{"formula": "a shorted capacitor of polar (Pca21) Hf0.5Zr0.5O2 (001) between Ta-ended TaN(111) electrodes", "case": "8 cation planes thick, ordered alloy, rock-salt TaN strained to fit the film, abrupt single-domain model, polarization counted from cubic fluorite, with 1/2 O added for each outermost cation at its top interface, polarized toward the top interface, planes counted from the interface that the polarization points away from", "xc": "r2SCAN+rVV10", "remark": "not checked against measurements; an electrode reconstructed", "DOS(EF) of cation plane 1 [per eV per cation]": 0.27, "DOS(EF) of cation plane 2 [per eV per cation]": 0.015, "DOS(EF) of cation plane 3 [per eV per cation]": 0.0016, "DOS(EF) of cation plane 4 [per eV per cation]": 0.00016, "DOS(EF) of cation plane 5 [per eV per cation]": 8e-05, "DOS(EF) of cation plane 6 [per eV per cation]": 0.00090}
{"formula": "Pca2_1 Hf0.5Zr0.5O2(111) ferroelectric capacitor with Ir(111) electrodes under short-circuit boundary conditions", "case": "6 cation planes thick, ordered alloy, fcc Ir strained to fit the film, abrupt single-domain model, polarization counted from cubic fluorite, with 1/2 O removed and 1/2 F added for each outermost cation at its top interface, polarized toward the top interface, planes counted from the interface that the polarization points away from", "xc": "r2SCAN+rVV10", "remark": "not checked against measurements", "DOS(EF) of cation plane 1 [per eV per cation]": 0.054, "DOS(EF) of cation plane 2 [per eV per cation]": 0.0034, "DOS(EF) of cation plane 3 [per eV per cation]": 0.00019, "DOS(EF) of cation plane 4 [per eV per cation]": 0.00019, "DOS(EF) of cation plane 5 [per eV per cation]": 0.0039, "DOS(EF) of cation plane 6 [per eV per cation]": 0.095}
{"formula": "wurtzite Ga0.67Sc0.33N(0001) film sandwiched between Al-terminated RhAl(001) electrodes under short-circuit conditions", "case": "t = 8 cation planes, ordered alloy with the scarcer cation in zigzag chains, RhAl (CsCl structure) with in-plane lattice set to the film's, abrupt interfaces, single ferroelectric domain, plane index counted from the interface P is directed away from", "xc": "r2SCAN+rVV10", "remark": "not checked against measurements", "DOS(EF) of cation plane 1 [per eV per cation]": 0.040, "DOS(EF) of cation plane 2 [per eV per cation]": 0.0030, "DOS(EF) of cation plane 3 [per eV per cation]": 0.00076, "DOS(EF) of cation plane 4 [per eV per cation]": 0.00014, "DOS(EF) of cation plane 5 [per eV per cation]": 0.00012, "DOS(EF) of cation plane 6 [per eV per cation]": 0.00093}
{"formula": "ferroelectric o-phase (Pca21) Hf0.5Zr0.5O2 (001) layer between two grounded W (110) contacts", "case": "8 cation planes thick, ordered alloy, bcc W strained to fit the film, abrupt single-domain model, polarization counted from cubic fluorite, with Nb in place of the metal of the electrode's first plane at its top interface, polarized toward the top interface, planes counted from the interface that the polarization points away from", "xc": "r2SCAN+rVV10", "remark": "not checked against measurements", "DOS(EF) of cation plane 1 [per eV per cation]": 0.11, "DOS(EF) of cation plane 2 [per eV per cation]": 0.0070, "DOS(EF) of cation plane 3 [per eV per cation]": 0.00039, "DOS(EF) of cation plane 4 [per eV per cation]": 3.9e-05, "DOS(EF) of cation plane 5 [per eV per cation]": 0.00013, "DOS(EF) of cation plane 6 [per eV per cation]": 0.0016}
{"formula": "a shorted capacitor of wurtzite ZnO (0001) between Zr(0001) electrodes", "case": "8 cation planes thick, hcp Zr strained to fit the film, single domain, planes counted from the interface that the polarization points away from", "xc": "r2SCAN+rVV10", "remark": "not checked against measurements; an interface reacted", "DOS(EF) of cation plane 1 [per eV per cation]": 0.089, "DOS(EF) of cation plane 2 [per eV per cation]": 0.0048, "DOS(EF) of cation plane 3 [per eV per cation]": 0.0010, "DOS(EF) of cation plane 4 [per eV per cation]": 0.0019, "DOS(EF) of cation plane 5 [per eV per cation]": 0.0056, "DOS(EF) of cation plane 6 [per eV per cation]": 0.022}
{"formula": "ferroelectric o-phase (Pca21) ZrO2 (001) layer between two grounded O-terminated RuO2 (100) contacts", "case": "8 cation planes thick, rutile RuO2 strained to fit the film, abrupt single-domain model, polarization counted from cubic fluorite, polarized from bottom to top, with one O moved from the film's outermost layer into the electrode at the top interface, one per 80 Å², neutral cell, planes counted from the interface that the polarization points away from", "xc": "r2SCAN+rVV10", "remark": "not checked against measurements; an electrode reconstructed; the film's middle turned into the tetragonal phase", "DOS(EF) of cation plane 1 [per eV per cation]": 0.034, "DOS(EF) of cation plane 2 [per eV per cation]": 0.0017, "DOS(EF) of cation plane 3 [per eV per cation]": 0.00015, "DOS(EF) of cation plane 4 [per eV per cation]": 1.6e-05, "DOS(EF) of cation plane 5 [per eV per cation]": 1.5e-05, "DOS(EF) of cation plane 6 [per eV per cation]": 0.00016}
{"formula": "ferroelectric o-phase (Pca21) Hf0.5Zr0.5O2 (001) layer between two grounded Nb-terminated NbN (111) contacts", "case": "8 cation planes thick, ordered alloy, rock-salt NbN strained to fit the film, abrupt single-domain model, polarization counted from cubic fluorite, polarized from bottom to top, with one O moved from the film's outermost layer into the electrode at the bottom interface, one per 79 Å², neutral cell, planes counted from the interface that the polarization points away from", "xc": "r2SCAN+rVV10", "remark": "not checked against measurements; an electrode reconstructed; the defect may be spread over several sites", "DOS(EF) of cation plane 1 [per eV per cation]": 0.21, "DOS(EF) of cation plane 2 [per eV per cation]": 0.018, "DOS(EF) of cation plane 3 [per eV per cation]": 0.0020, "DOS(EF) of cation plane 4 [per eV per cation]": 0.00056, "DOS(EF) of cation plane 5 [per eV per cation]": 0.0018, "DOS(EF) of cation plane 6 [per eV per cation]": 0.019}
{"formula": "ferroelectric o-phase (Pca21) Hf0.5Zr0.5O2 (111) layer between two grounded Ru (0001) contacts", "case": "6 cation planes thick, ordered alloy, hcp Ru strained to fit the film, abrupt single-domain model, polarization counted from cubic fluorite, with Nb in place of the metal of the electrode's first plane at its top interface, polarized away from the top interface, planes counted from the interface that the polarization points away from", "xc": "r2SCAN+rVV10", "remark": "not checked against measurements", "DOS(EF) of cation plane 1 [per eV per cation]": 0.11, "DOS(EF) of cation plane 2 [per eV per cation]": 0.0061, "DOS(EF) of cation plane 3 [per eV per cation]": 0.00034, "DOS(EF) of cation plane 4 [per eV per cation]": 0.00037, "DOS(EF) of cation plane 5 [per eV per cation]": 0.0069, "DOS(EF) of cation plane 6 [per eV per cation]": 0.14}
{"formula": "Pca2_1 Hf0.5Zr0.5O2(111) ferroelectric capacitor with Rh(111) electrodes under short-circuit boundary conditions", "case": "6 cation planes thick, ordered alloy, fcc Rh strained to fit the film, abrupt single-domain model, polarization counted from cubic fluorite, polarized from bottom to top, with one O vacancy just under cation plane 6 from the bottom (by its place in the cubic fluorite), on a site that is fourfold in the bulk, one per 45 Å², neutral cell, planes counted from the interface that the polarization points away from", "xc": "r2SCAN+rVV10", "remark": "not checked against measurements", "DOS(EF) of cation plane 1 [per eV per cation]": 0.055, "DOS(EF) of cation plane 2 [per eV per cation]": 0.0032, "DOS(EF) of cation plane 3 [per eV per cation]": 0.00017, "DOS(EF) of cation plane 4 [per eV per cation]": 0.00032, "DOS(EF) of cation plane 5 [per eV per cation]": 0.0053, "DOS(EF) of cation plane 6 [per eV per cation]": 0.11}
{"formula": "a shorted capacitor of polar (Pca21) Hf0.5Zr0.5O2 (001) between Ag(111) electrodes", "case": "8 cation planes thick, ordered alloy, fcc Ag strained to fit the film, abrupt single-domain model, polarization counted from cubic fluorite, polarized from bottom to top, with one O moved from the film's outermost layer into the electrode at the top interface, one per 79 Å², neutral cell, planes counted from the interface that the polarization points away from", "xc": "r2SCAN+rVV10", "remark": "not checked against measurements", "DOS(EF) of cation plane 1 [per eV per cation]": 0.020, "DOS(EF) of cation plane 2 [per eV per cation]": 0.0015, "DOS(EF) of cation plane 3 [per eV per cation]": 0.00012, "DOS(EF) of cation plane 4 [per eV per cation]": 2e-05, "DOS(EF) of cation plane 5 [per eV per cation]": 7e-05, "DOS(EF) of cation plane 6 [per eV per cation]": 0.00079}
{"formula": "ferroelectric o-phase (Pca21) Hf0.5Zr0.5O2 (001) layer between two grounded Mo (110) contacts", "case": "8 cation planes thick, ordered alloy, bcc Mo strained to fit the film, abrupt single-domain model, polarization counted from cubic fluorite, polarized from bottom to top, with one added O atom in the bottom electrode, one per 79 Å², neutral cell, planes counted from the interface that the polarization points away from", "xc": "r2SCAN+rVV10", "remark": "not checked against measurements", "DOS(EF) of cation plane 1 [per eV per cation]": 0.094, "DOS(EF) of cation plane 2 [per eV per cation]": 0.0055, "DOS(EF) of cation plane 3 [per eV per cation]": 0.00034, "DOS(EF) of cation plane 4 [per eV per cation]": 3.1e-05, "DOS(EF) of cation plane 5 [per eV per cation]": 5.3e-05, "DOS(EF) of cation plane 6 [per eV per cation]": 0.00068}
{"formula": "ferroelectric o-phase (Pca21) ZrO2 (001) layer between two grounded Ti-terminated TiB2 (0001) contacts", "case": "ferroelectric thickness 8 cation layers, mismatch strain applied to AlB2-type TiB2, abrupt junctions, one domain, P referred to centrosymmetric cubic fluorite, layer 1 next to the electrode that P points away from", "xc": "r2SCAN+rVV10", "remark": "not checked against measurements; the film became distorted at an interface", "DOS(EF) of cation plane 1 [per eV per cation]": 0.12, "DOS(EF) of cation plane 2 [per eV per cation]": 0.012, "DOS(EF) of cation plane 3 [per eV per cation]": 0.0014, "DOS(EF) of cation plane 4 [per eV per cation]": 0.00073, "DOS(EF) of cation plane 5 [per eV per cation]": 0.0031, "DOS(EF) of cation plane 6 [per eV per cation]": 0.037}
{"formula": "shorted Hf0.5Zr0.5O2 FeCAP (Pca21 phase, (001) orientation) with CoAl(110) on both sides", "case": "8 cation planes thick, ordered alloy, CsCl-type CoAl strained to fit the film, abrupt single-domain model, polarization counted from cubic fluorite, polarized from bottom to top, with one O vacancy in the outermost layer at the top interface, one per 79 Å², neutral cell, planes counted from the interface that the polarization points away from", "xc": "r2SCAN+rVV10", "remark": "not checked against measurements; the electrode is strained by up to 6.9%; the defect may be spread over several sites", "DOS(EF) of cation plane 1 [per eV per cation]": 0.033, "DOS(EF) of cation plane 2 [per eV per cation]": 0.0023, "DOS(EF) of cation plane 3 [per eV per cation]": 0.00011, "DOS(EF) of cation plane 4 [per eV per cation]": 1.1e-05, "DOS(EF) of cation plane 5 [per eV per cation]": 4.2e-05, "DOS(EF) of cation plane 6 [per eV per cation]": 0.00061}